First-principles data

| formula | space group | system | functional | result |
|---|---|---|---|---|
| ordered W0.5Mo0.5S2 | - | ultrathin sheet, +3% biaxial strain in its plane | DFT (PBEsol) | mean distance to the closest neighbouring atom 2.413 angstrom; z_max − z_min of the atomic positions 3.062 angstrom; minimum distance from Mo to its nearest neighbors 2.415 angstrom; d_max from Mo to its first coordination shell 2.423 angstrom |
| NiAs-type MoN | - | +1.5% shear strain between [0001] and [11-20] | DFT (PBEsol) | mean distance to the closest neighbouring atom 2.143 angstrom; minimum distance from N to its nearest neighbors 2.143 angstrom; d_max from N to its first coordination shell 2.171 angstrom |
| Sc2Te3 | - | ultrathin sheet | DFT (PBEsol) | mean distance to the closest neighbouring atom 2.849 angstrom; z_max − z_min of the atomic positions 6.828 angstrom; lattice parameter a 4.074 angstrom; average nearest-neighbor distance at the 6-coordinate Sc site 2.909 angstrom |
| Ge5Si | P-3m1, No. 164 | -3% biaxial strain in the (0001) plane, other dimensions held | r2SCAN meta-GGA | mean distance to the closest neighbouring atom 2.378 angstrom; minimum distance from Si to its nearest neighbors 2.363 angstrom; d_max from Si to its first coordination shell 2.385 angstrom |
| Au2PdSn2Sb | P-4m2, No. 115 | on the lattice of Au2InSn2Sb | DFT (PBEsol) | mean distance to the closest neighbouring atom 2.878 angstrom; average nearest-neighbor distance at the 4-coordinate Pd site 2.861 angstrom |
| MgZnTe2O8 | P2, No. 3 | on the lattice of MgZnW2O8 | DFT (PBE) | mean distance to the closest neighbouring atom 1.937 angstrom; average nearest-neighbor distance at the 6-coordinate Te site 1.974 angstrom |
| MnAl4 | Im-3m, No. 229 | on the lattice of MnGa4 | DFT (PBEsol) | mean distance to the closest neighbouring atom 2.387 angstrom; average nearest-neighbor distance at the 2-coordinate Al site 2.387 angstrom |
| HfWN2 | P-6m2, No. 187 | +4.5% shear strain between [0001] and [11-20] | DFT (PBE) | mean distance to the closest neighbouring atom 2.177 angstrom; minimum distance from Hf to its nearest neighbors 2.294 angstrom; d_max from Hf to its first coordination shell 2.417 angstrom |